We ran r2SCAN+rVV10 on LaSnSb (Cmcm, #63) and found that its real part of the dielectric function at 633 nm is -4.4 and its imaginary part of the dielectric function at 633 nm is 20.